DFT results

crystal & case & functional & result \\
\hline
second TS in the aqueous Ge-O bond-breaking reaction between H$_3$PO$_4$ and the Ge(OH)F$_2$-OGe(OH)$_3$ cluster model of GeO$_2$ & 3 further explicit waters, etchant at 1 mol/L, associative path; at this point: Ge-O forms & B3LYP-D4/C-PCM & Ge-O bond distance (bond to the leaving group) 1.808 Å; absolute value of the imaginary frequency 66 cm-1; interatomic distance r(Ge-O) for the developing bond 2.841 Å; angle θ between the incipient bond and the bond to the leaving group (LG) 75 ° \\
Ge(OH)$_3$-OSiH$_3$ in water & before any attack on the bond shown by the dash & B3LYP-D4/C-PCM & Ge-O bond distance (bond to the leaving group) 1.762 Å \\
gaseous Ge(OMe)3⁺ & singlet, cation of: trimethoxogermanium & ωB97X-D3(BJ) & distance from the germanium centre to a ligand oxygen atom 1.691 Å; O-Ge-O bond angle 120 ° \\
intermediate 2 of the GeCl(OH)$_2$-OGeH$_3$ + HF$_2$⁻ reaction in water (Ge–O scission, cluster model of GeO$_2$) & 3 further explicit waters, etchant at 1 mol/L, associative path; at this point: adduct & B3LYP-D4/C-PCM & Ge-O bond distance (bond to the leaving group) 1.996 Å; interatomic distance between Ge and F in the new bond 1.834 Å; angle between the newly formed bond and the leaving-group bond 177 ° \\
gaseous Ge(O)Me⁺ & singlet, cation of: methyloxogermanium & ωB97X-D3(BJ) & r(Ge-O) 1.583 Å; r(Ge-C) 1.904 Å; C–Ge–O angle 180 ° \\
the third transition state in the aqueous cleavage of the Ge-O bond of Ge(OH)F2-OGe(OH)3 (a cluster model of GeO2) by water & 3 further explicit waters, in pure water, associative path; at this point: H transfer & B3LYP-D4/C-PCM & Ge-O bond distance (bond to the leaving group) 1.856 Å; absolute value of the imaginary frequency 530 cm-1 \\
the second transition state in the aqueous cleavage of the Ge-O bond of Ge(OH)3-OSiH3 (a cluster model of SiGe's oxide) by Cl⁻ & 3 further explicit waters, etchant at 1 mol/L, associative path; at this point: Ge-O breaks & B3LYP-D4/C-PCM & Ge-O bond distance (bond to the leaving group) 2.631 Å; absolute value of the imaginary frequency 94 cm-1 \\
second transition state in the aqueous cleavage of the Ge-O bond of Ge(OH)3-OSiH3 (a cluster model of SiGe's oxide) by HF2⁻ with NH4⁺ & 3 further explicit waters, etchant at 1 mol/L, its parts already together, associative path; at this point: H transfer & B3LYP-D4/C-PCM & Ge-O bond distance (bond to the leaving group) 1.969 Å; absolute value of the imaginary frequency 31 cm-1 \\
third transition state in the aqueous cleavage of the Ge-O bond of Ge(OH)3-OSi(OH)3 (a cluster model of SiGe's oxide) by acid hydrolysis with H3O⁺ & 3 further explicit waters, etchant at 1 mol/L, associative path; at this point: Ge-O breaks and H transfer & B3LYP-D4/C-PCM & Ge-O bond distance (bond to the leaving group) 2.428 Å; absolute value of the imaginary frequency 172 cm-1 \\
first transition state in the aqueous cleavage of the Ge-O bond of Ge(OH)2F-OSiH3 (a cluster model of SiGe's oxide) by acid hydrolysis with H3O⁺ & 3 further explicit waters, etchant at 1 mol/L, associative path; at this point: Ge-O forms & B3LYP-D4/C-PCM & Ge-O bond distance (bond to the leaving group) 1.741 Å; absolute value of the imaginary frequency 84 cm-1; interatomic distance r(Ge-O) for the developing bond 2.750 Å; angle θ between the incipient bond and the bond to the leaving group (LG) 82 ° \\
gaseous Ge(OH)(OiPr)⁺ & doublet, cation of: hydroxo(isopropoxo)germanium & ωB97X-D3(BJ) & distance from the germanium centre to a ligand oxygen atom 1.723 Å; O-Ge-O bond angle 109 ° \\
the second intermediate in the aqueous cleavage of the Ge-O bond of Ge(OH)3-OSi(OH)3 (a cluster model of SiGe's oxide) by water & 3 further explicit waters, in pure water, associative path; at this point: adduct & B3LYP-D4/C-PCM & Ge-O bond distance (bond to the leaving group) 1.895 Å \\
third transition state in the aqueous cleavage of the Ge-O bond of GeF3-OSiH3 (a cluster model of SiGe's oxide) by HF2⁻ & 3 further explicit waters, etchant at 1 mol/L, associative path; at this point: H transfer & B3LYP-D4/C-PCM & Ge-O bond distance (bond to the leaving group) 1.940 Å; absolute value of the imaginary frequency 396 cm-1 \\
fourth intermediate in the aqueous cleavage of the Ge-O bond of GeF3-OSiH3 (a cluster model of SiGe's oxide) by H3PO4 & 3 further explicit waters, etchant at 1 mol/L, associative path; at this point: adduct & B3LYP-D4/C-PCM & Ge-O bond distance (bond to the leaving group) 1.998 Å \\
gaseous GeO2 & name: germanium dioxide & ωB97X-D3(BJ) & distance from the germanium centre to a ligand oxygen atom 1.611 Å; O-Ge-O bond angle 180 ° \\
the third transition state in the aqueous cleavage of the Ge-O bond of GeF3-OGe(OH)3 (a cluster model of GeO2) by HCl & 3 further explicit waters, etchant at 1 mol/L, its parts already together, associative path; at this point: H transfer & B3LYP-D4/C-PCM & Ge-O bond distance (bond to the leaving group) 1.920 Å; absolute value of the imaginary frequency 483 cm-1 \\
the first transition state in the aqueous cleavage of the Ge-O bond of Ge(OH)3-OSiH3 (a cluster model of SiGe's oxide) by OH⁻ & 3 further explicit waters, etchant at 1 mol/L, associative path; at this point: Ge-O forms and H transfer & B3LYP-D4/C-PCM & Ge-O bond distance (bond to the leaving group) 1.817 Å; absolute value of the imaginary frequency 92 cm-1; interatomic distance r(Ge-O) for the developing bond 2.365 Å; angle θ between the incipient bond and the bond to the leaving group (LG) 174 ° \\
fourth transition state in the aqueous cleavage of the Ge-O bond of Ge(OH)3-OSiH3 (a cluster model of SiGe's oxide) by water & 3 further explicit waters, in pure water, associative path; at this point: Ge-O breaks & B3LYP-D4/C-PCM & Ge-O bond distance (bond to the leaving group) 2.470 Å; absolute value of the imaginary frequency 69 cm-1 \\
second transition state in the aqueous cleavage of the Ge-O bond of GeF3-OSiH3 (a cluster model of SiGe's oxide) by OH⁻ & 3 further explicit waters, etchant at 1 mol/L, associative path; at this point: Ge-O forms & B3LYP-D4/C-PCM & Ge-O bond distance (bond to the leaving group) 1.789 Å; absolute value of the imaginary frequency 89 cm-1; interatomic distance r(Ge-O) for the developing bond 2.980 Å; angle θ between the incipient bond and the bond to the leaving group (LG) 74 ° \\
first transition state in the aqueous cleavage of the Ge-O bond of Ge(OH)3-OSiH3 (a cluster model of SiGe's oxide) by NH3 & 3 further explicit waters, etchant at 1 mol/L, associative path; at this point: Ge-N forms & B3LYP-D4/C-PCM & Ge-O bond distance (bond to the leaving group) 1.812 Å; absolute value of the imaginary frequency 125 cm-1; interatomic distance r(Ge-N) for the developing bond 2.830 Å; angle θ between the incipient bond and the bond to the leaving group (LG) 174 ° \\
TS3 (Ge(OH)F$_2$-OGe(OH)$_3$ + HF, Ge–O cleavage path, GeO$_2$ cluster model, aq.) & 3 further explicit waters, etchant at 1 mol/L, associative path; at this point: H transfer & B3LYP-D4/C-PCM & Ge-O bond distance (bond to the leaving group) 1.946 Å; absolute value of the imaginary frequency 282 cm-1 \\
first intermediate in the cleavage of the Ge–O bond of the GeO$_2$ cluster model Ge(OH)F$_2$-OGe(OH)$_3$ by OH⁻ in water & 3 further explicit waters, etchant at 1 mol/L, associative path; at this point: adduct & B3LYP-D4/C-PCM & Ge-O bond distance (bond to the leaving group) 1.796 Å \\
the second intermediate in the aqueous cleavage of the Ge-O bond of GeH3-OH by HF & 3 further explicit waters, etchant at 1 mol/L, associative path; at this point: adduct & B3LYP-D4/C-PCM & Ge-O bond distance (bond to the leaving group) 2.339 Å; interatomic distance between Ge and F in the new bond 1.900 Å; angle between the newly formed bond and the leaving-group bond 177 ° \\
the intermediate in the aqueous cleavage of the Ge-O bond of GeH3-OH by HF with H3O⁺ & 3 further explicit waters, etchant at 1 mol/L, its parts already together, associative path; at this point: adduct & B3LYP-D4/C-PCM & Ge-O bond distance (bond to the leaving group) 2.344 Å; interatomic distance between Ge and F in the new bond 1.904 Å; angle between the newly formed bond and the leaving-group bond 179 ° \\
sixth transition state in the aqueous cleavage of the Ge-O bond of GeF3-OGe(OH)3 (a cluster model of GeO2) by H2O2 (keeping its O-O bond) & 3 further explicit waters, etchant at 1 mol/L, associative path; at this point: Ge-O breaks & B3LYP-D4/C-PCM & Ge-O bond distance (bond to the leaving group) 3.285 Å; absolute value of the imaginary frequency 37 cm-1 \\
fourth transition state in the aqueous cleavage of the Ge-O bond of GeCl3-OGeH3 (a cluster model of GeO2) by F⁻ & 3 further explicit waters, etchant at 1 mol/L, associative path; at this point: Ge-O breaks & B3LYP-D4/C-PCM & Ge-O bond distance (bond to the leaving group) 2.830 Å; absolute value of the imaginary frequency 55 cm-1 \\
first TS of the aqueous GeCl(OH)$_2$-OGeH$_3$ + H$_3$PO$_4$ reaction (Ge-O bond breaking, cluster model of GeO$_2$) & 3 further explicit waters, etchant at 1 mol/L, associative path; at this point: Ge-O forms & B3LYP-D4/C-PCM & Ge-O bond distance (bond to the leaving group) 1.777 Å; absolute value of the imaginary frequency 65 cm-1; interatomic distance r(Ge-O) for the developing bond 2.609 Å; angle θ between the incipient bond and the bond to the leaving group (LG) 81 ° \\
the first intermediate in the aqueous cleavage of the Ge-O bond of GeCl(OH)2-OGeH3 (a cluster model of GeO2) by HF with H3O⁺ & 3 further explicit waters, etchant at 1 mol/L, its parts already together, associative path; at this point: adduct & B3LYP-D4/C-PCM & Ge-O bond distance (bond to the leaving group) 1.795 Å; interatomic distance between Ge and F in the new bond 1.851 Å; angle between the newly formed bond and the leaving-group bond 91 ° \\
the second transition state in the aqueous cleavage of the Ge-O bond of Ge(OH)3-OSi(OH)3 (a cluster model of SiGe's oxide) by HF2⁻ & 3 further explicit waters, etchant at 1 mol/L, associative path; at this point: Ge-O breaks and H transfer & B3LYP-D4/C-PCM & Ge-O bond distance (bond to the leaving group) 2.119 Å; absolute value of the imaginary frequency 120 cm-1 \\
first intermediate in the aqueous cleavage of the Ge-O bond of Ge(OH)F2-OGe(OH)3 (a cluster model of GeO2) by F⁻ & 3 further explicit waters, etchant at 1 mol/L, associative path; at this point: adduct & B3LYP-D4/C-PCM & Ge-O bond distance (bond to the leaving group) 1.776 Å \\
first transition state in the aqueous cleavage of the Ge-O bond of Ge(OH)3-OSiH3 (a cluster model of SiGe's oxide) by H2SO4 & 3 further explicit waters, etchant at 1 mol/L, its parts already together, associative path; at this point: Ge-O forms and H transfer & B3LYP-D4/C-PCM & Ge-O bond distance (bond to the leaving group) 1.808 Å; absolute value of the imaginary frequency 671 cm-1; interatomic distance r(Ge-O) for the developing bond 2.130 Å; angle θ between the incipient bond and the bond to the leaving group (LG) 178 ° \\
second transition state in the aqueous cleavage of the Ge-O bond of Ge(OH)3-OSiH3 (a cluster model of SiGe's oxide) by two HF & 3 further explicit waters, etchant at 1 mol/L, its parts already together, associative path; at this point: 2 H transfers & B3LYP-D4/C-PCM & Ge-O bond distance (bond to the leaving group) 1.807 Å; absolute value of the imaginary frequency 320 cm-1 \\